Computed values

At the r2SCAN + a Boltzmann size-effect model level, intermetallic Ru2NbAl (space group Fm-3m) ((001)-oriented single crystal, current direction [110], completely diffuse boundary scattering at the surfaces) (remark: not checked against measurements; its bulk resistivity comes from a calculation that missed its lab check; it has a gap in HSE06, so may be no metal) shows a resistivity at 295 K for a film thickness of 5 nm of 154 uOhm cm, a resistivity at 295 K for a film thickness of 10 nm of 109 uOhm cm and a resistivity at 295 K for a film thickness of 20 nm of 81.9 uOhm cm.
At the r2SCAN + a Boltzmann size-effect model level, θ-CuAl2 (space group I4/mcm) ((001)-oriented single crystal, current direction [100], completely diffuse boundary scattering at the surfaces) (remark: not checked against measurements; its bulk resistivity comes from a calculation that missed its lab check) shows a resistivity at 295 K for a film thickness of 5 nm of 18.9 uOhm cm, a resistivity at 295 K for a film thickness of 10 nm of 12.1 uOhm cm and a resistivity at 295 K for a film thickness of 20 nm of 8.57 uOhm cm.
At the RPBE + a Boltzmann size-effect model level, Heusler Ni2ZrAl ((001)-oriented single crystal, current direction [110], completely diffuse boundary scattering at the surfaces) (remark: not checked against measurements; its bulk resistivity comes from a calculation that missed its lab check; the lattice has imaginary phonons at 295 K in one or more functionals) shows a resistivity at 295 K for a film thickness of 5 nm of 64.2 uOhm cm, a resistivity at 295 K for a film thickness of 10 nm of 61.7 uOhm cm and a resistivity at 295 K for a film thickness of 20 nm of 60.5 uOhm cm.
According to r2SCAN + a Boltzmann size-effect model, intermetallic OsAl (space group Pm-3m) ((001) single crystal, in-plane transport perpendicular to [100], fully diffuse surface scattering (p = 0)) (remark: not checked against measurements; its bulk resistivity comes from a calculation that missed its lab check) has a resistivity at 295 K for a film thickness of 5 nm of 9.88 uOhm cm, a resistivity at 295 K for a film thickness of 10 nm of 8.19 uOhm cm and a resistivity at 295 K for a film thickness of 20 nm of 7.30 uOhm cm.